Calculated properties

the gas-phase dissociative electron attachment e⁻ + MoSF → MoS + F⁻
functional: r²SCAN-D4//ωB97X-D3(BJ)
remark: not checked against measurements
reaction threshold energy from thermochemistry at 0 K: 2.38 eV

amorphous SiO2 with 4.1 OH per nm², carrying the product of O-H* + Ru(PhEt)(Et-chd) → O-Ru(PhEt)(Et-chd·H)*, reaction Ru(PhEt)(Et-chd·H)* + H2 → RuH(PhEt)(Et-chd·H)* + H* (with that H on an atom that held the fragment), 1.45 nm² cell, gas at 10 Pa
functional: transition-state theory on optB88-vdW//r²SCAN+rVV10
remark: not checked against measurements; a lower path may exist; one patch of a glass that a learned potential made; other bonds change too; the precursor's own reaction is doubtful; the saddle may be that of another motion; the slab has a lower form; with estimated vibrations
lg(k/s⁻¹) for the reaction starting from the adsorbed state, 250 °C: 4.9

aminated monoclinic HfO2(001), with 3.8 bridging NH2 and 3.8 bridging OH per nm², reaction N-H* + MoO2Cl2 → N-MoO2Cl* + HCl (first ligand exchange), surface supercell of 1.06 nm²
functional: r²SCAN+rVV10
zero-point vibrational contribution to the activation energy out of the adsorbed precursor state: -0.16 eV
zero-point energy correction to the transition-state energy relative to the separated reactants: -0.13 eV
ZPE contribution to the adsorption energy of the precursor state before reaction: 0.03 eV
zero-point correction to ΔE_rxn, from the separated reactants to the separated products: -0.15 eV

gas-phase ion-pair formation e⁻ + TaCl2(OMe) → TaCl(OMe)⁺ + Cl⁻ + e⁻
functional: r²SCAN-D4//ωB97X-D3(BJ)
remark: not checked against measurements
reaction threshold energy from thermochemistry at 0 K: 8.32 eV